DFT results

B-niobium pentoxide (space group C2/c, monoclinic), C_{i} center | DD-RSH-CAM (remark: a lower state may be missing; this method missed its lab check on levels) | emission bandwidth at 300 K for hole capture by a center of charge +3: 0.79 eV
c-silicon, S_{Si}-C_{i}, spin-polarized, total moment 1 μB at charge state +1 and 0 μB at charge state 0 | HISS (remark: the same atoms are lower as another defect; such values missed their lab check) | emission FWHM at 0 K for electron capture in charge state +1: 0.17 eV | emission bandwidth at 0 K for hole capture by a center of charge 0: 0.16 eV
the reaction Ta(NH3)Cl2* → Ta(HCl)(NH2)Cl* on N-terminated ε-TaN(10-11) | harmonic transition-state theory on RPBE//rev-vdW-DF2 (remark: further bonds break past the saddle) | decadic logarithm of the forward rate coefficient in s⁻¹ at 200 °C: -7.0 | decadic logarithm of the forward rate coefficient in s⁻¹ at 300 °C: -3.5 | decadic logarithm of the forward rate coefficient in s⁻¹ at 400 °C: -1.1 | log₁₀ of the backward rate constant kb (s⁻¹) at 300 °C: 5.8
wurtzite beryllium oxide, Ni_{i} center | r²SCAN with HSE06 band edges (remark: a lower state may be missing; less sure for a partly filled d or f shell; a charge may not be stable; the host's gap may be too narrow) | (0/-1) level relative to the valence band maximum: 8.25 eV | (0/-1) level's depth below the conduction band minimum: 1.32 eV | (-1/-2) level relative to the valence band maximum: 8.38 eV | (-1/-2) level's depth below the conduction band minimum: 1.19 eV
surface-hydroxylated m-HfO2(-111) (2.3 OH_t and 2.3 OH_br per nm²), surface Hf atom (bonded to 6 O, and to N of the adsorbate; 1.7 Å below the adsorbate-free surface's top heavy atom; one of 2 alike) beside intact adsorbed Hf(NMe2)4, 0.76 nm⁻² coverage | r²SCAN ΔSCF on r²SCAN+rVV10 geometries (remark: its lab check passed, but had no case like this; at best metastable, as a reacted form is lower; less sure for a transition metal in a compound) | Hf 4f7/2 binding energy shift relative to the substrate peak: -0.04 eV | Hf 4f7/2 XPS shift due to initial-state effects, measured from the substrate's own peak: -0.01 eV | Hf 4f7/2 final-state shift vs. the substrate line: -0.03 eV
baddeleyite (zirconia), N_{O} center, charge 0, spin 1/2, on the O site with 3 Zr at a mean 2.09 Å, about C1 symmetry, nucleus: O with 3 Zr at 2.05 to 2.16 Å, 2.83 Å from the atom with the most spin | DD-PBE0 on HSE06 geometries (remark: this charge is never the stable one) | isotropic hyperfine parameter a for ¹⁷O: -7.85 MHz | axial component of the ¹⁷O hyperfine tensor, (A∥ − A_iso)/2: -5.20 MHz | ¹⁷O quadrupolar coupling constant CQ: -0.66 MHz | spin density integrated over the atom's Voronoi cell: 0.031 electrons
beta-Ga2O3 (space group C2/m), vacancy of Ga, charge 0, spin 1/2, on the Ga site with 4 O at a mean 1.84 Å, about C1 symmetry, nucleus: Ga with 5 O at 1.87 to 2.08 Å, part of the defect, 3.19 Å from the atom with the most spin | DFT-HSE06 (remark: this charge is never the stable one) | ⁶⁹Ga nuclear quadrupole coupling eQV_zz/h: -27.0 MHz | quadrupole asymmetry parameter: 0.89 | spin density integrated over the atom's Voronoi cell: -0.001 electrons | l = 1 component of the spin population in the atom's PAW sphere: -0.001 electrons
gaseous GaMe(OH2), name: aqua(methyl)gallium | r²SCAN-D4//ωB97X-D3(BJ) (remark: not checked against measurements; more diffuse functions might bind the anion more; the ion is at best metastable; a dipole-bound anion wouldn't show in this basis) | adiabatic EA (anion relaxes to weakly associated fragments): 0.19 eV